Simulation summary

We ran r2SCAN on HSE06 geometries on a N–Al defect pair (N_O–Al_Si) in quartz (O₂Si) (P3₂21) (charge 0, spin 1, about C1 symmetry, nucleus: O with 2 Si at 1.59 to 1.62 Å, 2.68 Å from the atom with the most spin) (remark: in a test radical the isotropic part was over 25% off the all-electron value) and found that its isotropic hyperfine interaction with the oxygen-17 nucleus is -1.43 MHz and its anisotropic ¹⁷O hyperfine coupling constant b (A∥ = a + 2b) is -3.48 MHz.
When Sn on Hf's site next to a vacancy of O in monoclinic HfO2 (P21/c) (charge -1, spin 1/2, on the O site with 3 Hf at a mean 2.08 Å, about C1 symmetry, nucleus: O with 3 Hf at 2.09 to 2.14 Å and 1 Sn at 2.44 Å, 2.44 Å from the atom with the most spin) is calculated with DD-PBE0 on HSE06 geometries, the isotropic hyperfine interaction with the oxygen-17 nucleus is -62.4 MHz, the anisotropic ¹⁷O hyperfine coupling constant b (A∥ = a + 2b) is -6.62 MHz, the ¹⁷O quadrupole coupling constant is 0.42 MHz and the net unpaired spin inside the atomic Voronoi polyhedron is 0.058 electrons.